Computed values

compound  system  method  mixing energy relative to isostructural Sn2SSe and Ge2SSe sheets [meV per atom]
Sn5GeS3Se3  free-standing 2D crystal  DFT (PBE)  -1.734